DFT results

[r²SCAN+rVV10] α-cristobalite SiO2(101) surface with 4.9 single silanol groups per nm², band of the bend of CH bonded to two C and Hf (mixed with the C-C stretch of CH bonded to two C and Hf; the 3rd highest in wavenumber of 6 such; 4 modes per cell) at the reacting site before the step O-Hf(C5H5)2Cl* + H2O → O-Hf(C5H5)2(OH)* + HCl (earlier: HfCp2Cl2 binds at O-H and loses Cl as HCl), 1.6 nm² surface cell (remark: not checked against measurements): infrared intensity (per cell, field normal to the surface) = 2.2 km/mol
[PBEsol] a-InGaZnO4 terminated by OH at an areal density of 6.9 nm⁻², band of the O-H stretch of weakly hydrogen-bonded OH bonded to Ga (one mode per cell) at the reacting site after the step O-HfCl3* + H2O → O-HfCl2(OH)* + HCl (earlier: HfCl4 binds at O-H and loses Cl as HCl), 1.2 nm² surface cell (remark: not checked against measurements; one small patch, and a learned potential made the glass; other bonds also changed, which the equation doesn't show; the product may have lower forms; rough, from few k-points): infrared intensity (per cell, summed over both in-plane directions) = 280 km/mol
[PBEsol] otherwise H-covered Si(001)-2×1, band of the Ge-Si stretch of SiH3 bonded to Ge (one mode per cell) at the reacting site after the step SiH3Cl(g) → SiH3* + Cl* (at neighbouring atoms of two dimers in one row (bare Ge and bare Ge)), 2.4 nm² cell (remark: not checked against measurements; the product may have lower forms): infrared intensity (per cell, field normal to the surface) = 0.0 km/mol